Simulation summary

compound; symmetry; theory; result
PtIr₃Sc₂Si₄; P-4m2; r2SCAN; "NN Ir–Si separation 2.30 angstrom; NN Pt–Si separation 2.42 angstrom; NN Sc–Ir separation 3.02 angstrom"
Nd₂CeRb₂Se₆; C2/m; r2SCAN+rVV10; "NN Ce–Se separation 2.86 angstrom; NN Nd–Se separation 2.96 angstrom; NN Rb–Se separation 3.44 angstrom"
Co₂Sc₃Si₇; Cmmm; r2SCAN; "NN Co–Si separation 2.18 angstrom; NN Sc–Si separation 2.74 angstrom"
Fe2PdAl3; P4/mmm; r2SCAN; "NN Fe–Al separation 2.51 angstrom; NN Pd–Al separation 2.65 angstrom"
KTl2GaF6; Fm-3m; r2SCAN; "NN Ga–F separation 1.89 angstrom; NN K–F separation 2.50 angstrom; NN Tl–F separation 3.12 angstrom"
Ca2PtGa3; P63/mmc; r2SCAN; "NN Pt–Ga separation 2.68 angstrom; NN Ca–Ga separation 3.10 angstrom"
ZnAuZr; Immm; r2SCAN; "Zn–Zn nearest-neighbor distance 2.56 angstrom; NN Au–Zn separation 2.63 angstrom; Zr–Zr nearest-neighbor distance 2.87 angstrom"
Co2ZnSi; Fm-3m; r2SCAN; "NN Co–Si separation 2.41 angstrom; NN Co–Zn separation 2.41 angstrom"
Cs2Cu2ZrS4; C222; r2SCAN+rVV10; "NN Cu–S separation 2.39 angstrom; NN Zr–S separation 2.40 angstrom; NN Cs–S separation 3.55 angstrom"
D0a Ni₃Nb; -; r2SCAN; "Ni–Ni nearest-neighbor distance 2.49 angstrom; NN Nb–Ni separation 2.54 angstrom"
Au₃Nb₂Zr₄C₃; C2/c; r2SCAN; "NN Nb–C separation 2.16 angstrom; NN Zr–C separation 2.32 angstrom; Au–Au nearest-neighbor distance 2.92 angstrom"
C23H14Br2O; P-1; r2SCAN+rVV10; "NN C–H separation 1.08 angstrom; NN C–O separation 1.22 angstrom; C–C nearest-neighbor distance 1.37 angstrom; NN C–Br separation 1.90 angstrom"
Ba2CaAg; P4mm; r2SCAN; "NN Ca–Ag separation 3.22 angstrom; NN Ba–Ag separation 3.56 angstrom; Ba–Ba nearest-neighbor distance 4.01 angstrom"
Cs2NpBr5Cl; I4mm; r2SCAN+rVV10; "NN Np–Cl separation 2.59 angstrom; NN Np–Br separation 2.76 angstrom; NN Cs–Br separation 3.85 angstrom"
NpBaCs₂Se₄; P2/m; r2SCAN+rVV10; "NN Np–Se separation 2.80 angstrom; NN Ba–Se separation 3.21 angstrom; NN Cs–Se separation 3.52 angstrom"
C₁₃H₁₁BrO₅; P-1; r2SCAN+rVV10; "NN C–H separation 1.08 angstrom; NN C–O separation 1.21 angstrom; C–C nearest-neighbor distance 1.35 angstrom; NN C–Br separation 1.90 angstrom"
Bi₂Pd₅Ca; Immm; r2SCAN; "NN Pd–Bi separation 2.73 angstrom; NN Ca–Pd separation 2.91 angstrom"
SrBe2F6; C2/c; r2SCAN; "NN Be–F separation 1.51 angstrom; NN Sr–F separation 2.44 angstrom"
La3NiCu3; C2/m; r2SCAN; "NN Ni–Cu separation 2.45 angstrom; Cu–Cu nearest-neighbor distance 2.47 angstrom; NN La–Ni separation 2.91 angstrom; NN La–Cu separation 2.97 angstrom"
InZrY₂C; P4/mmm; r2SCAN; "NN Zr–C separation 2.31 angstrom; NN Y–C separation 2.44 angstrom; NN Y–In separation 3.36 angstrom"
Zn₇TiZr₄; P-1; r2SCAN; "Zn–Zn nearest-neighbor distance 2.38 angstrom; NN Ti–Zn separation 2.74 angstrom; NN Zr–Zn separation 2.76 angstrom"
HgSiF₆; R-3; r2SCAN; "NN Si–F separation 1.69 angstrom; NN Hg–F separation 2.32 angstrom"
Mg2NiO4; Imma; r2SCAN+U; "NN Ni–O separation 1.87 angstrom; NN Mg–O separation 1.90 angstrom"
BiBaAs₂; C2/m; r2SCAN+rVV10; "As–As nearest-neighbor distance 2.46 angstrom; NN Bi–As separation 2.76 angstrom; NN Ba–As separation 3.31 angstrom"